Calculated properties

free pair of neutral zinc and lanthanum atoms, La → Zn (at rest), vs. E_lab, classical scattering on the repulsive part of V(r), lowest state found
functional: scalar-relativistic r2SCAN
remark: not checked against measurements
nuclear stopping cross section at 312 eV: 624 eV Å²
nuclear stopping cross section at 937 eV: 1170 eV Å²
nuclear stopping cross section at 3125 eV: 2210 eV Å²
nuclear stopping cross section at 9374 eV: 3520 eV Å²

an isolated pair of neutral Os and Pt atoms, lowest electronic state found, classical scattering by the repulsive part of the potential, Pt striking Os at rest, by laboratory energy
functional: scalar-relativistic r2SCAN
remark: not checked against measurements
nuclear stopping cross section at 203 eV: 537 eV Å²
nuclear stopping cross section at 608 eV: 1110 eV Å²
nuclear stopping cross section at 2026 eV: 2260 eV Å²
nuclear stopping cross section at 6077 eV: 4000 eV Å²

free pair of neutral oxygen and gallium atoms, O → Ga (at rest), vs. E_lab, classical scattering on the repulsive part of V(r), lowest state found
functional: scalar-relativistic r2SCAN
remark: not checked against measurements
nuclear stopping cross section at 123 eV: 87.3 eV Å²
nuclear stopping cross section at 369 eV: 149 eV Å²
nuclear stopping cross section at 1229 eV: 237 eV Å²
nuclear stopping cross section at 3688 eV: 322 eV Å²

free pair of neutral krypton and lutetium atoms, Lu → Kr (at rest), vs. E_lab, classical scattering on the repulsive part of V(r), lowest state found
functional: scalar-relativistic r2SCAN
remark: not checked against measurements
nuclear stopping cross section at 309 eV: 690 eV Å²
nuclear stopping cross section at 926 eV: 1280 eV Å²
nuclear stopping cross section at 3088 eV: 2370 eV Å²
nuclear stopping cross section at 9264 eV: 3960 eV Å²

free pair of neutral hydrogen and sulfur atoms, H → S (at rest), vs. E_lab, classical scattering on the repulsive part of V(r), lowest state found
functional: scalar-relativistic r2SCAN
remark: not checked against measurements
nuclear stopping cross section at 103 eV: 4.49 eV Å²
nuclear stopping cross section at 309 eV: 5.21 eV Å²
nuclear stopping cross section at 1031 eV: 4.79 eV Å²
nuclear stopping cross section at 3094 eV: 3.68 eV Å²

free pair of neutral oxygen and lanthanum atoms, La → O (at rest), vs. E_lab, classical scattering on the repulsive part of V(r), lowest state found
functional: scalar-relativistic r2SCAN
remark: not checked against measurements
nuclear stopping cross section at 968 eV: 534 eV Å²
nuclear stopping cross section at 2905 eV: 1020 eV Å²
nuclear stopping cross section at 9682 eV: 1670 eV Å²

free pair of neutral fluorine and manganese atoms, Mn → F (at rest), vs. E_lab, classical scattering on the repulsive part of V(r), lowest state found
functional: scalar-relativistic r2SCAN
remark: not checked against measurements
nuclear stopping cross section at 389 eV: 325 eV Å²
nuclear stopping cross section at 1168 eV: 551 eV Å²
nuclear stopping cross section at 3892 eV: 919 eV Å²
nuclear stopping cross section at 11675 eV: 1210 eV Å²

free pair of neutral gallium and cadmium atoms, Ga → Cd (at rest), vs. E_lab, classical scattering on the repulsive part of V(r), lowest state found
functional: scalar-relativistic r2SCAN
remark: not checked against measurements
nuclear stopping cross section at 162 eV: 341 eV Å²
nuclear stopping cross section at 486 eV: 657 eV Å²
nuclear stopping cross section at 1620 eV: 1190 eV Å²
nuclear stopping cross section at 4861 eV: 1890 eV Å²